{"compound": "Np3RhRb2O12", "space_group": "#2", "method": "HSE06", "calculated band gap [eV]": 1.42}
{"compound": "Ta11Ni2Se8", "space_group": "#58", "method": "HSE06", "calculated band gap [eV]": 0.00}
{"compound": "CdTl3Cs3Br8", "space_group": "#166", "method": "HSE06", "calculated band gap [eV]": 4.04}
{"compound": "RhSCl", "space_group": "#156", "method": "r²SCAN+rVV10", "calculated band gap [eV]": 1.48}
{"compound": "Heusler AlTaRu2", "method": "r2SCAN", "calculated band gap [eV]": 0.00}
{"compound": "MgGa2O4", "space_group": "R3m", "method": "HSE06", "calculated band gap [eV]": 4.36}
{"compound": "In2PtRu", "space_group": "#123", "method": "HSE06", "calculated band gap [eV]": 0.00}
{"compound": "RhLaSb2", "space_group": "#129", "method": "HSE06", "calculated band gap [eV]": 0.00}
{"compound": "C14H11CrNO2", "space_group": "#2", "method": "r²SCAN+rVV10", "calculated band gap [eV]": 1.99}
{"compound": "FeCuNa2O4", "space_group": "#10", "method": "r²SCAN+U", "calculated band gap [eV]": 0.64}
{"compound": "AlZnAsS", "space_group": "#160", "method": "GW (G0W0@r²SCAN)", "calculated band gap [eV]": 2.68}
{"compound": "Cu5GeP", "space_group": "#123", "method": "r2SCAN", "calculated band gap [eV]": 0.00}